amorphous phase of In-Ga-Zn-O with 1:1:2 cation stoichiometry, Zn atom (with a share of the trapped electrons; neighbours O at 2.00, 2.18 and 2.19 Å; nearest metal In at 2.56 Å; 1.62 Å from the defect) at an O vacancy holding one H (charge -1; as H on metal; the missing O was bonded to 1 In and 2 Zn; nearest metals Zn at 1.6 Å, Zn at 1.9 Å, In at 2.0 Å, Zn at 3.0 Å and Zn at 3.1 Å) | DFT (r2SCAN) (remark: such values missed their lab check; a learned potential made the glass; it may ionize in a larger cell; metals trap two of the electrons, and in HSE06 such forms are almost never as stable as charge +1) | ⁶⁷Zn NMR quadrupolar coupling parameter C_Q: -22.8 MHz | quadrupolar asymmetry parameter ηQ: 0.78
SiMe3(NMe2) adsorbed on chlorinated monoclinic HfO2(-111), with 2.3 terminal Cl and 6.9 bridging Cl per nm², 0.76 intact molecules per nm² | RPA+rSE@PBEsol//r2SCAN+rVV10 (remark: not checked against measurements) | adsorbate binding energy Eb (more negative = stronger binding): -0.52 eV
gas-phase reaction Ta(OMe)5 + HF → TaF(OMe)4 + MeOH | ωB97M-V//PBE0-D3(BJ) (remark: not checked against measurements) | ΔrH(298 K): -46.4 kJ/mol | Gibbs energy change on reaction at 298 K and 1 bar: -54 kJ/mol | Gibbs energy change on reaction at 500 K and 1 bar: -59 kJ/mol | Gibbs energy change on reaction at 700 K and 1 bar: -64 kJ/mol
amorphous InGaZnO4 of low density (4.75 g/cm³), O atom (bonded to 2 In and 1 Ga; 2.92 Å from the defect) at interstitial H (charge -1; as a hydroxyl; nearest metals In at 2.6 Å, Zn at 2.7 Å, In at 2.7 Å, Ga at 3.0 Å and Ga at 3.1 Å) | HSE06 on r2SCAN geometries (remark: such values missed their lab check; a learned potential made the glass; metals trap two of the electrons, and in HSE06 such forms are almost never as stable as charge +1) | ¹⁷O quadrupole coupling C_Q (eQV_zz/h): 5.41 MHz